DFT (r2SCAN) predicts that Y4InZn [P4/mmm, tetragonal] has a minimum optical phonon frequency ω_min at the Γ point (imaginary modes negative) of 63.69 cm⁻¹.
DFT (r2SCAN) predicts that ScInAlN3 [P3m1, trigonal] (at 2 GPa) has a minimum optical phonon frequency ω_min at the Γ point (imaginary modes negative) of 138.6 cm⁻¹, a κl,avg (300 K) of 10.17 W/m-K, a lattice thermal conductivity perpendicular to the c axis at room temperature of 10.62 W/m-K, a phonon thermal conductivity along the c-axis at room temperature of 9.257 W/m-K and an average lattice thermal conductivity of the isotopically pure crystal at room temperature of 10.17 W/m-K.